Task: estimate the AFQMC on cohesion (against r²SCAN) result for InSbS4 (space group I-4).
Answer: auxiliary-field quantum Monte Carlo correction to the cohesive energy 0.10 eV atom⁻¹